| compound | case | method | surface energy [J m⁻²] | measured |
|---|---|---|---|---|
| hcp Pd | (0001) face, film thickness 6.8 Å | GGA-PBEsol | 1.58 | Pd (fcc, Fm-3m): mean surface energy = 2.1 J/m² |